DFT results

We ran HSE03 on a sheet of NiClI (+0.5% biaxial strain in its plane) and found that its calculated band gap is 1.88 eV.

We ran RPBE on GeSi3 in Cm (+2% uniaxial strain along [001], other dimensions held) and found that its calculated band gap is 0.43 eV.

We ran GW (G0W0 from PBE) on trigonal ZnSiN2 in P3m1 and found that its calculated band gap is 1.75 eV.

When Ca2In2O5 in C2/c is calculated with LDA, the calculated band gap is 1.04 eV.

When an ultrathin sheet of GeSb2Se2Te2 (-2% uniaxial strain in its plane, at right angles to a shortest lattice vector) is calculated with LDA, the calculated band gap is 0.39 eV.

We ran PBEsol on rhombohedral In7P5As2 in R3m (remark: doubtful: the gap is so narrow that the bands may be crossed or inverted) and found that its calculated band gap is 0.09 eV.

We ran HSE06 on orthorhombic AlGaAsSb in Pmm2 and found that its calculated band gap is 0.87 eV.

We ran vdW-DF-C09 on normal spinel SnMg2O4 and found that its calculated band gap is 1.82 eV.

When rhombohedral Sb2STe2 in R3m is calculated with PW91 (remark: doubtful: the k-points may have missed a band edge, or a crossing of bands), the calculated band gap is 0.44 eV.

When cubic Ta4GeC3 in P-43m (+1.5% uniaxial strain along [001]) is calculated with LDA, the calculated band gap is 0.00 eV.

We ran PBE on tetragonal BiZnBaF in P4/nmm and found that its calculated band gap is 0.00 eV.

In experiments on unstrained BN (hexagonal, P63/mmc), the band gap is 5.9 eV (direct). We ran WC on w-BN in P63mc (-1% uniaxial strain along [1-100]) and found that its calculated band gap is 4.89 eV.

We ran PBE on L12 ZnPt3 in Pm-3m (on the lattice of NiPt3) and found that its calculated band gap is 0.00 eV.

When CdMg2Se3 in P-3m1 is calculated with HSE06, the calculated band gap is 1.72 eV.

When trigonal Zr2HfO6 in P-3m1 (at 4 GPa) is calculated with GW (G0W0 from PBE), the calculated band gap is 4.90 eV.

When rhombohedral SnBaTe2 in R-3m is calculated with LDA, the calculated band gap is 1.21 eV.